Computed values

β-gallia, ($\mathrm{Hf_{Ga}}$–$\mathrm{N_{O}}$) defect complex, in its lowest form at each charge
functional: r2SCAN
remark: not checked against measurements
relaxation volume of the defect with charge 0: 10.4 Å3
strain derivative of the formation energy in charge state 0 under tensile biaxial strain in the (001) plane: -173 meV/%
strain coefficient of the formation energy for uniaxial stress along [100], tension positive, charge state q = 0: -41 meV/%

4H-silicon carbide, ($\mathrm{F_{C}}$–$\mathrm{Ge_{Si}}$) defect complex, in its lowest form at each charge
functional: DD-r²SCAN
remark: not checked against measurements
relaxation volume at charge +3, Fermi level at the top of the valence band: 7.2 Å3
V$_{rel}$ (q = +3, E$_{F}$ = CBM): 8.6 Å3
∂E^f/∂ε$_{biax}$, (001) plane, tensile ε > 0, q = +3, E$_{F}$ = VBM: -312 meV/%
lowest slope of formation energy vs. tensile strain among defect orientations, uniaxial stress along [100], charge +3, Fermi level at the valence band maximum: -138 meV/%
formation energy change per unit tensile strain under [100] uniaxial stress, highest value over orientations, q = +3, E$_{F}$ at the valence band maximum: -118 meV/%